First-principles data

According to r2SCAN meta-GGA, ZrNb5C4 in C2/m has an average imaginary part of the interband relative permittivity (800–2500 nm) of 34.
At the r2SCAN meta-GGA level, Sc4Cu3Ga in R-3m shows an average imaginary part of the interband relative permittivity (800–2500 nm) of 12.
At the r2SCAN meta-GGA level, Ni2Ta9Se6 in P-62m shows an average imaginary part of the interband relative permittivity (800–2500 nm) of 26.
At the r2SCAN meta-GGA level, Pt8B2P in C2/m shows an average imaginary part of the interband relative permittivity (800–2500 nm) of 47.
At the r2SCAN meta-GGA level, Sc6As3P2S in C2/m shows an average imaginary part of the interband relative permittivity (800–2500 nm) of 4.8.
At the r2SCAN meta-GGA level, BaNiAs2 in Fmm2 shows an average imaginary part of the interband relative permittivity (800–2500 nm) of 16.
At the r2SCAN meta-GGA level, KPuN2 in R-3m shows an average imaginary part of the interband relative permittivity (800–2500 nm) of 8.8.
According to r2SCAN meta-GGA, La2ZnAs4 in I-4m2 has an average imaginary part of the interband relative permittivity (800–2500 nm) of 14.
At the r2SCAN meta-GGA level, BaMg2NiZn in P4/mmm shows an average imaginary part of the interband relative permittivity (800–2500 nm) of 11.
According to r2SCAN+rVV10, Y6Ge2SiSe3 in C2/m has an average imaginary part of the interband relative permittivity (800–2500 nm) of 13.
According to r2SCAN meta-GGA, Ag7Au3In2 in Cmmm has an average imaginary part of the interband relative permittivity (800–2500 nm) of 39.
According to r2SCAN meta-GGA, NbVP in P-62m has an average imaginary part of the interband relative permittivity (800–2500 nm) of 49.
At the r2SCAN meta-GGA level, Mg13Ir3 in R-3c shows an average imaginary part of the interband relative permittivity (800–2500 nm) of 37.
At the r2SCAN meta-GGA level, Y5NbN6 in C2/m shows an average imaginary part of the interband relative permittivity (800–2500 nm) of 5.4.
According to r2SCAN meta-GGA, Ba3In4Al2 in C2/m has an average imaginary part of the interband relative permittivity (800–2500 nm) of 20.
According to r2SCAN meta-GGA, HfZr3Bi2As2 in P3m1 has an average imaginary part of the interband relative permittivity (800–2500 nm) of 34.